{"compound": "SrSiO3", "space_group": "P-1", "system": "interstitial Cd", "method": "DFT-r2SCAN", "binding energy of one added Cd atom [eV]": -3.08, "volume that one added Cd atom takes up [Å³]": 26.1, "change of the cell's net moment with one Cd atom added [μB]": 0.00}